With HSE06, we obtain for TaMnPt2 in I4/mmm, #139 (remark: doubtful: it includes the strain energy of another functional's geometry) an enthalpy of formation of -0.7 eV/atom.
With PBEsol, we obtain for the (010) surface of AgCuSnTe3 in P21/m (6.4 Å film) an electron affinity χ of 4.8 eV.
Calculations on Mn2Al3Cd9 in C2 with PBEsol yield a net magnetization of 0.4 μ_B/atom.
With PBEsol, we obtain for a neutral vacant boron site in Li2BF5 in I41/amd, #141 (32-atom cell, chemical potentials of the pure elements) (remark: doubtful: the cell, or its vacuum, may be too small for this result) an E_form of 13.6 eV.
With PBEsol+DMFT, we obtain for a (10-11)-oriented Zr6Fe7 surface in R-3m, #166 (4.2 Å thick layer) a long-time d-shell moment in the paramagnet (maximum over sites) of 1.864 μ_B and a max. d-shell μ_inst of 2.381 μ_B.
Calculations on a neutral vacant oxygen site (site 6 of 8) in Sn12GeSiO16 in P3m1, #156 (30-atom cell, chemical potentials of the pure elements) with r2SCAN yield an E_form of 3.9 eV.
Calculations on cobalt substituting for zirconium in Zr2Si (dizirconium silicide) in I4/mcm, #140 (substitution level 1/16) with r2SCAN yield an average DOS within approximately ±0.4 eV of the Fermi level of 0.580 states/eV per atom, a spin polarisation in the vicinity of the Fermi level of 3.80 %, a total magnetic moment per cell of 2.406 μ_B and a max. atomic spin moment ms of 1.867 μ_B.
Calculations on palladium substituting for gold (4-fold site) in BaAu2GaSi in Cmme, #67 (substitution level 1/12) with r²SCAN+rVV10 yield an average DOS within approximately ±0.4 eV of the Fermi level of 0.478 states/eV per atom.
With SOGGA, we obtain for the neutral rhodium self-interstitial in Ba5Rh2Au in Fmmm, #69 (periodic cell with 32 atoms) an average DOS within approximately ±0.4 eV of the Fermi level of 0.660 states/eV per atom.
Calculations on a neutral platinum-on-iron antisite in Sc2FePt in Fm-3m, #225 (periodic cell with 32 atoms) with HSE06 yield a spin polarisation in the vicinity of the Fermi level of -17.33 % and a max. atomic spin moment ms of 1.956 μ_B.
Calculations on In2GeS in I-42d, #122 with sX-LDA yield a calculated band gap Eg of 0.2 eV.
With r2SCAN, we obtain for a neutral vacant silicon site in Ba5InSi2 in I4/mcm, #140 (periodic cell with 32 atoms) an average DOS within approximately ±0.4 eV of the Fermi level of 0.761 states/eV per atom.
With HSE06, we obtain for the (100) surface of InAlTe3 in P21/c (12.4 Å film) an IP of 6.0 eV.
Calculations on mercury substituting for thallium (site 1 of 4) in Tl4SiS4 in Cc, #9 (substitution level 1/16) with r2SCAN yield a total magnetic moment per cell of 1 μ_B and a max. atomic spin moment ms of 0.207 μ_B.
With HSE06, we obtain for a (010)-oriented Y2LuScO6 surface in P21/c, #14 (8.2 Å thick layer) a calculated Eg (direct) of 4.802 eV.
Calculations on the (001) surface of Ti2AlO5 in Cmcm (19.3 Å film) with HSE06 yield a work function Φ of 3.3 eV.